Computed values

transition-state theory on r²SCAN+rVV10 predicts that the reaction O-Zr(MeCp)2(OMe)* + H2O → O-Zr(MeCp)2(OH)* + MeOH (co-reactant's ligand exchange; following O-H* + Zr(MeCp)2Me(OMe) → O-Zr(MeCp)2(OMe)* + CH4; the grafted Zr is bonded to one O of the surface) on hydroxylated α-cristobalite SiO2(101) (single silanols, 4.9 OH/nm²) (cell area 1.63 nm²) (remark: this method missed its lab check on barriers; a higher saddle may lie on the way) has a log_10 r for barrier crossing from the gas phase (r in s⁻¹ per unoccupied site, p = 1 Torr, T = 100 °C) of -1.8, a log_10 r for barrier crossing from the gas phase (r in s⁻¹ per unoccupied site, p = 1 Torr, T = 200 °C) of -1.1, a log_10 r for barrier crossing from the gas phase (r in s⁻¹ per unoccupied site, p = 1 Torr, T = 300 °C) of -0.6, a log_10 r for barrier crossing from the gas phase (r in s⁻¹ per unoccupied site, p = 1 Torr, T = 400 °C) of -0.2, a log10 k for the surface reaction of the adsorbed reactant (k in s⁻¹, 100 °C) of 2.7 and a log10 k for the surface reaction of the adsorbed reactant (k in s⁻¹, 200 °C) of 4.6.